HSE06 on r²SCAN geometries run on amorphous InGaZnO4 with a low mass density of 4.75 g cm⁻³, O atom (bonded to 2 In and 1 Ga; 3.50 Å from the defect) at an O vacancy (charge 0; the missing O was bonded to 3 In; nearest metals In at 1.9 Å, In at 2.0 Å, In at 3.0 Å, Zn at 3.3 Å and In at 3.6 Å) (remark: such values missed their lab check; a learned potential made the glass) finished: oxygen-17 quadrupolar coupling C_Q = 4.77 MHz